Computed values

r2SCAN+D3(BJ)-ATM+SOC predicts that hexagonal W2N3 (space group No. 194) (at 3 GPa) has a N(E) within ~0.2 eV of EF of 0.362 states/eV per atom.
HSE06 gives tetragonal TaCs2OI5 (space group No. 107) an effective mass of electrons of 1.00 m₀.
GW (G₀W₀@r2SCAN) predicts that a sheet of ordered SnSe0.5Te0.5 (+2% biaxial strain in its plane) has a calculated energy gap of 1.92 eV.
HSE06 gives LaLiIn5 (space group P4/mmm) (remark: without LO-TO splitting) an ω_max(Γ) of 348 cm-1.
HSE06 gives tetragonal PdCa2H4 (space group No. 139) a calculated energy gap of 0.71 eV.
r²SCAN predicts that orthorhombic SnGe2O4 (space group No. 26) has a hole eff. mass (directional harmonic avg.) of 0.888 m₀.
PBEsol predicts that CoPd2PtS6 (space group R-3) has a formation energy from the elements of -0.29 eV per atom.
vdW-DF2 gives trigonal NbZrHf2S8 (space group No. 156) (+0.8% uniaxial strain along [1-100]) a N(E) within ~0.4 eV of EF of 0.238 states/eV per atom.
HSE06+D3 gives CBrN (space group R3m) a compression modulus of 8 GPa.
PBEsol gives tetragonal SnMn2YSi (space group No. 107) (+2% uniaxial strain along [110], other dimensions held) an average nearest-neighbor distance of 2.533 Å, a minimum first-shell distance around Si of 2.346 Å and a maximum distance from Si to its first-shell neighbors of 2.346 Å.
PBEsol gives hexagonal GdH3 (space group No. 194) (+1% biaxial strain in the (0001) plane) a net magnetic moment μ of 1.75 μB per atom.
PBEsol gives Sc2GeSe4 (space group P1) (P1 order with 50% unlike pairs) a formation energy from the elements of -1.27 eV per atom.